## K4BePAs in R3m, #160, [1-100]–[0001] shear strain: +3.38%
RPBE+D3 results
CBM effective mass: 0.30 m0

## BaPbSn2S4 in C2/m, +1.5% biaxial strain in the (010) plane, other dimensions held
GGA-PBEsol results
strain energy: 3.635 meV atom⁻¹
average in-plane stress (tensile positive): 1.462 GPa

## LiAuTe in Cmcm
GGA-PBEsol results
E_f: -0.4 eV per atom

## Ti6Ni7Ga16 intermetallic in Fm-3m, #225
LAK results
electronic density of states near the Fermi level (within about 0.4 eV): 0.370 states/eV per atom

## LaPd5 intermetallic in P6/mmm, #191, ε_biax = -1.5% in the (0001) plane
PET-MAD-S 1.6 (machine-learned potential) results
strain energy: 6.151 meV atom⁻¹
average in-plane stress (tensile positive): -3.652 GPa

## BiGaPAs in P3m1, #156
PET-OMat-S (machine-learned potential) results
elastic stiffness constant C11: 85.99 GPa
elastic stiffness constant C12: 25.48 GPa
elastic stiffness constant C13: 13.57 GPa
elastic stiffness constant C33: 34.75 GPa
elastic stiffness constant C44: -7.86 GPa

## ordered Ga0.5In0.5N in P4/mmm, #123
GGA-PBE results
compression modulus: 173 GPa

## ordered Cd0.75Mg0.25S0.5Se0.5 in Cmm2, #35
PET-OMat-S (machine-learned potential) results
isotropic shear modulus μ (Hill approximation): 16.67 GPa
E_Hill: 44.92 GPa
VRH Poisson's ratio: 0.347
longitudinal acoustic velocity (polycrystalline average): 3.996 km s⁻¹
transverse elastic wave velocity in the polycrystal: 1.934 km s⁻¹
Debye temperature Θ_D from the average sound velocity: 215.2 K